DFT results

Tl2BiSbSe4 (C2/m), -2% biaxial strain in the (010) plane by PBEsol => E_strained − E_unstrained 5.980 meV/atom, average in-plane stress (tensile positive) -1.716 GPa
Co3Ti3Ge2Si (P-6) by PBE => density of states within about 0.2 eV of the Fermi energy 0.752 states/eV per atom